HSE06 on r2SCAN geometries gives a Zn atom (bonded to 4 O at 1.95 to 2.06 Å) in a-InGaZnO (In:Ga:Zn = 5:1:6) (melt-quench model no. 4, without defects) (remark: such values missed their lab check; a learned potential made the glass) a ⁶⁷Zn C_Q of -20.9 MHz.